Crystal; Symmetry; Theory; States at the Fermi level per eV per atom of its element (Sc 3d); States at the Fermi level per eV per atom of its element (Ru 4d); States at the Fermi level per eV per atom of its element (Pt 5d); States at the Fermi level per eV per atom of its element (Al 3p)
cubic ScRuPtAl; F-43m, no. 216; DFT (r2SCAN); 0.082; 0.13; 0.049; 0.036